Computed values

tetragonal U₂NBiS₂ (P4̄m2) by SOGGA → net magnetization 0.79 μ_B/atom